Crystal & Symmetry & Case & Functional & Remark & ΔH_f [eV per atom] & experiment \\
\hline
α-LiFeO2-type InLiO2 & - & - & r2SCAN & - & -2.0 & - \\
MgZnO2 & Pm & - & MACE-MPA-0 (machine-learned potential) & - & -2.2 & - \\
rhombohedral CdCl2 & R-3m, #166 & nanosheet, layer count 1 & PBE+D3(BJ) & - & -1.1 & - \\
monoclinic NbAlN2Br2 & Pm, #6 & - & vdW-DF-cx & - & -1.2 & - \\
tetragonal AgHf2 & I4/mmm, #139 & - & PBEsol & - & -0.1 & - \\
monoclinic SnTiO4 & P2_1/c, #14 & - & PBE & - & -2.2 & - \\
cubic IrO2 & Pa-3, #205 & - & PBEsol & - & -0.8 & IrO2 (P42/mnm): formation enthalpy = -242.7 kJ/mol (298.15 K) \\
BVS4 & I-4 & - & PET-MAD-S 1.6+D3(BJ) (machine-learned potential) & - & -0.6 & - \\
TiSn2SiO8 & P3m1 & - & PBEsol & - & -2.1 & - \\
Ba3SrSn4O12 & P-42m & - & PBEsol & doubtful: it includes the strain energy of another functional's geometry & -2.3 & - \\
trigonal WSSe & P-3m1, #164 & - & PET-OMat-S (machine-learned potential) & doubtful: it includes the strain energy of another functional's geometry & -0.7 & - \\
monoclinic Ti5C2N3 & C2/m, #12 & - & optB88-vdW & doubtful: it includes the strain energy of another functional's geometry & -1.6 & - \\